[r2SCAN] tetragonal ZrScTi₂Ni₈Ga₄ in #139: formation energy from the elements = -0.57 eV per atom
[MACE-MPA-0 (machine-learned potential)] tetragonal ordered In₀.₅Al₀.₅BAs₂ in #121: compression modulus = 76 GPa
[PBEsol] tetragonal ordered Sn₀.₅Si₀.₅O₂ in #91: energy relative to the ordered F4̄3m structure = 26.68 meV per atom
[PBEsol] Co2BC3 in Fmmm: volume per atom = 7.6 A^3/atom